Calculated properties

With ωB97X-D3(BJ), we obtain for the gas-phase oxygen transfer Rh(C2H4)2(acac) + N2O → RhO(C2H4)2(acac) + N2 (acac: acetylacetonate) a q(Rh) (Hirshfeld, reactant 1) of 0.36 e, an internuclear distance of the reacting N–O bond in the second reactant of 1.18 Å, a Mayer bond order of the second reactant's reacting nitrogen–oxygen bond of 1.74 and a Hirshfeld partial charge on N at the reaction site of the second reactant of 0.22 e.